1. amorphous In-Ga-Zn oxide (In:Ga:Zn = 10:1:1), O atom (bonded to 3 In; 3.73 Å from the defect) at an O vacancy (charge +2; the missing O was bonded to 3 In and 1 Ga; nearest metals Ga at 2.0 Å, In at 2.3 Å, In at 2.4 Å, In at 2.9 Å and In at 3.5 Å): LAK on r2SCAN geometries (remark: such values missed their lab check; a learned potential made the glass; includes a lasting rearrangement of the glass) ¹⁷O quadrupolar coupling constant C_Q 4.80 MHz
2. amorphous In-Ga-Zn oxide (In:Ga:Zn = 3:2:1), O atom (bonded to 2 In and 2 Ga at 1.90 to 2.27 Å), defect-free, quenched sample 3: LAK on r2SCAN geometries (remark: such values missed their lab check; a learned potential made the glass; the sign means little, as η is near 1) ¹⁷O quadrupolar coupling constant C_Q 3.08 MHz
3. amorphous ternary oxide containing gallium and zinc in a mole ratio of 2 to 1, O atom (bonded to 2 Ga and 1 Zn; 2.66 Å from the defect) at an O vacancy holding two H (charge 0; as two H on metals; the missing O was bonded to 2 Ga and 1 Zn; nearest metals Ga at 1.7 Å, Ga at 1.9 Å, Zn at 2.0 Å, Zn at 3.0 Å and Ga at 3.1 Å): LAK on r2SCAN geometries (remark: such values missed their lab check; a learned potential made the glass) ¹⁷O quadrupolar coupling constant C_Q 5.04 MHz
4. amorphous phase of In-Ga-Zn-O with 1:1:2 cation stoichiometry, O atom (bonded to 2 In, 1 Ga and 1 Zn; 3.91 Å from the defect) at an O vacancy with one H 2.4 Å away (charge -1; as H on metal; the missing O was bonded to 1 In, 1 Ga and 2 Zn; the metals nearest to the vacant site are Zn at 1.5 Å, Zn at 1.6 Å, In at 2.0 Å, Ga at 3.0 Å and Ga at 3.6 Å): r²SCAN (remark: such values missed their lab check; a learned potential made the glass; it may ionize in a larger cell; metals trap two of the electrons, and in HSE06 such forms are almost never as stable as charge +1; includes a lasting rearrangement of the glass) ¹⁷O quadrupolar coupling constant C_Q 2.25 MHz, quadrupolar asymmetry parameter ηQ 0.76
5. amorphous ternary oxide containing gallium and zinc in a mole ratio of 5 to 1, O atom (bonded to 2 Ga and 1 Zn; 3.71 Å from the defect) at interstitial H (charge +1; as a hydroxyl; nearest metals Ga at 2.3 Å, Zn at 2.3 Å, Ga at 2.7 Å, Ga at 3.0 Å and Ga at 3.6 Å): HSE06 on r2SCAN geometries (remark: such values missed their lab check; a learned potential made the glass) ¹⁷O quadrupolar coupling constant C_Q 4.68 MHz
6. amorphous ternary oxide containing gallium and zinc in a mole ratio of 1 to 2, O atom (of a hydroxyl; neighbours Ga at 1.92 Å (which has 4 O), Zn at 2.12 Å (4 O), Zn at 2.34 Å (5 O); H at 0.974 Å; 0.97 Å from the defect) at interstitial H (charge -1; as a hydroxyl; nearest metals Zn at 2.5 Å, Ga at 2.5 Å, Zn at 2.6 Å, Zn at 2.7 Å and Zn at 3.0 Å): r²SCAN (remark: such values missed their lab check; a learned potential made the glass; metals trap two of the electrons, and in HSE06 such forms are almost never as stable as charge +1; includes a lasting rearrangement of the glass) ¹⁷O quadrupolar coupling constant C_Q -6.26 MHz, quadrupolar asymmetry parameter ηQ 0.51
7. amorphous phase of In-Ga-Zn-O with 2:1:3 cation stoichiometry, O atom (bonded to 2 In, 1 Ga and 1 Zn; 3.35 Å from the defect) at an O vacancy holding one H (charge -1; as H on metal; the missing O was bonded to 2 In and 2 Zn; nearest metals Zn at 1.7 Å, In at 1.8 Å, Zn at 2.0 Å, In at 2.4 Å and In at 3.5 Å): r²SCAN (remark: such values missed their lab check; a learned potential made the glass; it may ionize in a larger cell; metals trap two of the electrons, and in HSE06 such forms are almost never as stable as charge +1) ¹⁷O quadrupolar coupling constant C_Q 3.21 MHz, quadrupolar asymmetry parameter ηQ 0.66
8. amorphous ternary oxide containing indium and gallium in a mole ratio of 1 to 1, O atom (bonded to 2 In and 1 Ga; 3.00 Å from the defect) at an O vacancy holding one H (charge -1; as H on metal; the missing O was bonded to 2 In and 1 Ga; nearest metals Ga at 1.9 Å, In at 2.3 Å, In at 2.5 Å, In at 3.6 Å and Ga at 3.7 Å): LAK on r2SCAN geometries (remark: such values missed their lab check; a learned potential made the glass; it may ionize in a larger cell; metals trap two of the electrons, and in HSE06 such forms are almost never as stable as charge +1) ¹⁷O quadrupolar coupling constant C_Q 3.58 MHz
9. amorphous phase of In-Ga-Zn-O with 1:4:1 cation stoichiometry, O atom (bonded to 1 In, 1 Ga and 1 Zn; 3.66 Å from the defect) at an O vacancy (charge +2; the missing O was bonded to 1 Ga and 2 Zn; nearest metals Ga at 2.2 Å, Zn at 2.4 Å, Zn at 2.6 Å, Ga at 3.2 Å and Ga at 3.5 Å): HSE06 on r2SCAN geometries (remark: such values missed their lab check; a learned potential made the glass; includes a lasting rearrangement of the glass) ¹⁷O quadrupolar coupling constant C_Q 5.43 MHz
10. amorphous ternary oxide containing indium and zinc in a mole ratio of 1 to 1, O atom (bonded to 1 In and 3 Zn; 2.57 Å from the defect) at an O vacancy with one H 2.3 Å away (charge -1; as H on metal; the missing O was bonded to 1 In and 3 Zn; the metals nearest to the vacant site are In at 1.5 Å, Zn at 1.7 Å, Zn at 1.9 Å, Zn at 2.4 Å and Zn at 3.4 Å): r²SCAN (remark: such values missed their lab check; a learned potential made the glass; it may ionize in a larger cell; metals trap two of the electrons, and in HSE06 such forms are almost never as stable as charge +1) ¹⁷O quadrupolar coupling constant C_Q -3.84 MHz, quadrupolar asymmetry parameter ηQ 0.24
11. amorphous-phase In2O3, O atom (bonded to 4 In at 2.14 to 2.21 Å), defect-free, melt-quenched sample 7: LAK on r2SCAN geometries (remark: such values missed their lab check; a learned potential made the glass) ¹⁷O quadrupolar coupling constant C_Q 1.40 MHz
12. amorphous ternary oxide containing indium and zinc in a mole ratio of 5 to 1, O atom (of a hydroxyl; neighbours In at 2.13 Å (which has 6 O), In at 2.29 Å (5 O), In at 2.36 Å (6 O); H at 0.968 Å; 0.97 Å from the defect) at interstitial H (charge +1; as a hydroxyl; nearest metals In at 2.5 Å, In at 2.6 Å, In at 2.7 Å, In at 2.8 Å and In at 3.2 Å): HSE06 on r2SCAN geometries (remark: such values missed their lab check; a learned potential made the glass) ¹⁷O quadrupolar coupling constant C_Q -6.33 MHz, quadrupolar asymmetry parameter ηQ 0.65
13. amorphous ternary oxide containing gallium and zinc in a mole ratio of 1 to 5, O atom (bonded to 3 Zn; to 4 Zn without the defect; 3.74 Å from the defect) at interstitial H (charge -1; as a hydroxyl; nearest metals Zn at 2.3 Å, Zn at 2.3 Å, Ga at 2.4 Å, Zn at 2.4 Å and Zn at 2.6 Å): r²SCAN (remark: such values missed their lab check; a learned potential made the glass; it may ionize in a larger cell; metals trap two of the electrons, and in HSE06 such forms are almost never as stable as charge +1) ¹⁷O quadrupolar coupling constant C_Q 2.00 MHz, quadrupolar asymmetry parameter ηQ 0.89
14. amorphous-phase Ga2O3, O atom (bonded to 3 Ga; 1.62 Å from the defect) at interstitial H (charge +1; as a hydroxyl; nearest metals Ga at 2.4 Å, Ga at 2.4 Å, Ga at 2.6 Å, Ga at 2.7 Å and Ga at 3.4 Å): r²SCAN (remark: such values missed their lab check; a learned potential made the glass) ¹⁷O quadrupolar coupling constant C_Q -4.10 MHz, quadrupolar asymmetry parameter ηQ 0.84
15. amorphous phase of In-Ga-Zn-O with 1:3:6 cation stoichiometry, O atom (bonded to 2 Ga and 1 Zn; 3.94 Å from the defect) at an O vacancy (charge 0; the missing O was bonded to 1 In, 1 Ga and 2 Zn; nearest metals Zn at 1.6 Å, Zn at 1.7 Å, In at 2.2 Å, Ga at 2.4 Å and Zn at 2.8 Å): r²SCAN (remark: such values missed their lab check; a learned potential made the glass) ¹⁷O quadrupolar coupling constant C_Q 4.51 MHz, quadrupolar asymmetry parameter ηQ 0.81
16. amorphous In-Ga-Zn oxide (In:Ga:Zn = 1:1:4), O atom (bonded to 2 In and 2 Zn; 3.05 Å from the defect) (the higher in coupling of 2 such) at an O vacancy holding one H (charge -1; as H on metal; the missing O was bonded to 1 In, 1 Ga and 2 Zn; nearest metals Ga at 1.9 Å, Zn at 2.1 Å, In at 2.4 Å, Zn at 2.6 Å and In at 3.3 Å): HSE06 on r2SCAN geometries (remark: such values missed their lab check; a learned potential made the glass; it may ionize in a larger cell; metals trap two of the electrons, and in HSE06 such forms are almost never as stable as charge +1) ¹⁷O quadrupolar coupling constant C_Q 2.48 MHz
17. amorphous ternary oxide containing indium and gallium in a mole ratio of 2 to 1, O atom (bonded to 1 In and 3 Ga at 1.95 to 2.34 Å), defect-free, melt-quenched sample 3: LAK on r2SCAN geometries (remark: such values missed their lab check; a learned potential made the glass; the sign means little, as η is near 1) ¹⁷O quadrupolar coupling constant C_Q 2.13 MHz
18. amorphous ternary oxide containing indium and zinc in a mole ratio of 1 to 5, O atom (bonded to 4 Zn; 3.06 Å from the defect) at an O vacancy holding one H (charge +1; as H on metal; the missing O was bonded to 1 In and 3 Zn; nearest metals In at 2.0 Å, Zn at 2.1 Å, Zn at 2.3 Å, Zn at 3.1 Å and Zn at 3.2 Å): LAK on r2SCAN geometries (remark: such values missed their lab check; a learned potential made the glass) ¹⁷O quadrupolar coupling constant C_Q 1.66 MHz
19. amorphous phase of In-Ga-Zn-O with 2:3:1 cation stoichiometry, O atom (bonded to 2 Ga; 3.46 Å from the defect) at interstitial H (charge -1; as a hydroxyl; nearest metals Ga at 2.3 Å, Zn at 2.5 Å, In at 2.6 Å, Ga at 3.1 Å and In at 3.1 Å): r²SCAN (remark: such values missed their lab check; a learned potential made the glass; metals trap two of the electrons, and in HSE06 such forms are almost never as stable as charge +1; includes a lasting rearrangement of the glass) ¹⁷O quadrupolar coupling constant C_Q -5.95 MHz, quadrupolar asymmetry parameter ηQ 0.74
20. amorphous Ga-Zn oxide (Ga:Zn = 1:1), O atom (bonded to 2 Ga and 1 Zn; to 2 Ga and 2 Zn without the defect; 1.81 Å from the defect) at interstitial H (charge -1; as a hydroxyl; nearest metals Zn at 2.3 Å, Zn at 2.4 Å, Ga at 2.6 Å, Zn at 2.9 Å and Ga at 2.9 Å): LAK on r2SCAN geometries (remark: such values missed their lab check; a learned potential made the glass; metals trap two of the electrons; includes a lasting rearrangement of the glass) ¹⁷O quadrupolar coupling constant C_Q -4.10 MHz
21. amorphous ternary oxide containing indium and gallium in a mole ratio of 3 to 1, O atom (bonded to 2 In and 1 Ga; 3.94 Å from the defect) at interstitial H (charge +1; as a hydroxyl; nearest metals Ga at 2.4 Å, In at 2.6 Å, In at 2.7 Å, In at 2.9 Å and In at 3.1 Å): LAK on r2SCAN geometries (remark: such values missed their lab check; a learned potential made the glass) ¹⁷O quadrupolar coupling constant C_Q 3.44 MHz
22. amorphous ternary oxide containing indium and gallium in a mole ratio of 1 to 5, O atom (bonded to 1 In and 2 Ga; 3.62 Å from the defect) at an O vacancy (charge +2; the missing O was bonded to 2 Ga; nearest metals Ga at 2.7 Å, Ga at 2.7 Å, Ga at 2.9 Å, Ga at 2.9 Å and Ga at 3.4 Å): LAK on r2SCAN geometries (remark: such values missed their lab check; a learned potential made the glass; includes a lasting rearrangement of the glass) ¹⁷O quadrupolar coupling constant C_Q 5.65 MHz
23. amorphous InGaZnO4 (cooled at 3 K/ps), O atom (bonded to 2 Ga and 1 Zn; 2.92 Å from the defect) at an O vacancy (charge 0; the missing O was bonded to 1 In, 1 Ga and 1 Zn; nearest metals Ga at 1.6 Å, Zn at 1.6 Å, In at 1.9 Å, Ga at 3.5 Å and Ga at 3.6 Å): LAK on r2SCAN geometries (remark: such values missed their lab check; a learned potential made the glass) ¹⁷O quadrupolar coupling constant C_Q 4.78 MHz
24. amorphous ternary oxide containing indium and zinc in a mole ratio of 2 to 1, O atom (bonded to 3 In and 1 Zn; 3.00 Å from the defect) at an O vacancy holding one H (charge -1; as H on metal; the missing O was bonded to 3 In and 1 Zn; nearest metals In at 1.9 Å, In at 2.1 Å, In at 2.6 Å, Zn at 2.7 Å and In at 2.9 Å): r²SCAN (remark: such values missed their lab check; a learned potential made the glass; it may ionize in a larger cell; metals trap two of the electrons, and in HSE06 such forms are almost never as stable as charge +1) ¹⁷O quadrupolar coupling constant C_Q 1.26 MHz, quadrupolar asymmetry parameter ηQ 0.63